Computed values

Compound	System	Functional	Remark	A_iso(⁶⁹Ga) [MHz]	Anisotropic part (A∥ − a_iso)/2 of the ⁶⁹Ga hyperfine interaction [MHz]
GaN	defect pair of a calcium dopant on a gallium site and a nitrogen vacancy defect (CaGa–VN), charge +1, spin 1/2, about Cs symmetry, nucleus: Ga with 4 N at 1.93 to 1.99 Å, 3.04 Å from the atom with the most spin, mean of 2 alike	r2SCAN on HSE06 geometries	rough, as it's sensitive to the k-mesh; the isotropic part lacks core polarization; in a test radical the isotropic part was over 25% off the all-electron value	34.1	1.87